Computed values

an intermediate of the gas-phase ligand exchange NbI5 + BCl3 → NbClI4 + BCl2I, singlet, with both the old and the new bonds by ωB97X-D3(BJ) => d(Nb–I) for the bond broken by the reaction 2.85 angstrom, Mayer bond order (MBO) of the Nb–I bond cleaved during the reaction 0.77, d(B–Cl) for the bond broken by the reaction 1.91 angstrom, Mayer bond order (MBO) of the B–Cl bond cleaved during the reaction 0.85, Nb–Cl distance (bond formed in the reaction) 2.64 angstrom, bond order (Mayer) of the Nb–Cl bond formed on going from reactants to products 0.54